Simulation summary

a-InGaZnO4, In atom (bonded to 5 O at 2.09 to 2.22 Å), pristine structure from quench run 4; r²SCAN with semicore states (remark: such values missed their lab check, which had only other elements; a learned potential made the glass; the sign means little, as η is near 1); QCC C_Q for In-115 -131 MHz